Calculated properties

compound  space group  functional  result
NiMnO(AsO4)  C2/c  r2SCAN+U  crystallographic density Dx 4.71 g/cm^3; E_hull (compound itself excluded from the hull) 24 meV atom⁻¹
ordered In0.25Al0.75As  Pmn2_1  r2SCAN  crystallographic density Dx 4.26 g/cm^3; E_hull (compound itself excluded from the hull) 8 meV atom⁻¹; cohesive energy Ec 3.64 eV per atom